Simulation summary

Ti5N2 (No. 15), (1 1 2) surface plane; DFT-PBEsol; surface energy σ: 2.39 J/m2
Co13Ir2 (No. 2), (1 1 -2) surface plane; DFT-r2SCAN; surface energy σ: 2.28 J/m2
Mo3MnB4 (No. 25), (1 1 0) surface plane; DFT-r2SCAN; surface energy σ: 2.74 J/m2
Bi11AsF36 (No. 5), (0 0 1) surface plane; DFT-r2SCAN (remark: perhaps lowered by a distortion); surface energy σ: 0.39 J/m2
NaCa7(O2)8 (No. 1), (0 1 -1) surface plane; DFT-r2SCAN; surface energy σ: 0.64 J/m2
MgPd2Sn2 (No. 59), (0 1 0) surface plane; DFT-r2SCAN; surface energy σ: 0.88 J/m2
Nb5Ge3B (No. 193), (11-22) surface plane; DFT-r2SCAN; surface energy σ: 2.15 J/m2
wolframite-type manganese molybdate, (0 1 0) surface plane; DFT-r2SCAN; surface energy σ: 0.51 J/m2
HfCuSiAs (No. 129), (1 1 1) surface plane; DFT-r2SCAN; surface energy σ: 1.52 J/m2
ThFeIr2 (P4/mmm), (112) surface; DFT-r2SCAN; surface energy σ: 1.06 J/m2
CuAs2O6 (No. 12), (1 1 -2) surface plane; r²SCAN+U; surface energy σ: 0.74 J/m2
Y3Cu2Ga (No. 63), (0 1 0) surface plane; r²SCAN+rVV10; surface energy σ: 1.05 J/m2